First-principles data

formula  case  functional  remark  initial-state N 1s binding-energy shift from the perfect crystal (one atom 0.7 Å from the defect's centre) [eV]  initial-state N 1s binding-energy shift from the perfect crystal (mean over 2 atoms 3.1 Å from the defect's centre, the 3rd highest in value of 3 sorts there) [eV]  initial-state N 1s binding-energy shift from the perfect crystal (one atom 3.1 Å from the defect's centre, the 2nd highest in value of 3 sorts there) [eV]  initial-state N 1s binding-energy shift from the perfect crystal (one atom 3.1 Å from the defect's centre, the highest in value of 3 sorts there) [eV]  initial-state N 1s binding-energy shift from the perfect crystal (mean over 4 atoms 3.4 Å from the defect's centre) [eV]
GaN  cadmium-hydrogen pair (Cd_Ga–Hᵢ), in the q = 0 charge state  DFT (r2SCAN)  such values missed their lab check  0.61  -0.49  -0.42  0.17  0.08